Calculated properties

compound, symmetry, method, result
AuNb, Cmme, DFT-r2SCAN, shear modulus 30.8 GPa; Young's modulus 87.2 GPa; Poisson ratio 0.41; density 13.6 g/cm³; hydrostatic bulk modulus 166 GPa; universal anisotropy index 2.2
ScRuIn5, P4/mmm, DFT-r2SCAN, states at the Fermi level per eV per atom of its element (Sc 3d) 0.61; states at the Fermi level per eV per atom of its element (Ru 4d) 0.87; states at the Fermi level per eV per atom of its element (In 5s) 0.042; states at the Fermi level per eV per atom of its element (In 5p) 0.23